C₄Cl₃CoO₄Ge (R3), using the C₄Cl₃CoO₄Si cell parameters by rVV10 → compression modulus 12 GPa
BiSF (P6₃mc) by LDA (VWN) → calculated minimum direct energy gap 1.829 eV
MgAg2SnS4 (I222) by LDA → calculated minimum direct energy gap 1.636 eV
La₃YLu₂O₉ (P3m1), +0.5% uniaxial strain parallel to [0001] by PBEsol → cell volume per atom 14.4 Å³ per atom
Ca₂MnZnO₂SeS (P3m1) by r2SCAN → calculated Eg 1.27 eV
BaNbP2O8 (P-3m1), +2.25% shear strain between [0001] and [1-100] by PBEsol (remark: doubtful: a missing or small moment may come from starting with too little spin, or none) → calculated Eg 0.00 eV
Ga₄Al₂N₃AsP₂ (R3) by r2SCAN → density of states within about 0.4 eV of the Fermi energy 0.067 states/eV per atom
Zr₂FeIn (P4/mmm) by PBEsol → cell volume per atom 18.6 Å³ per atom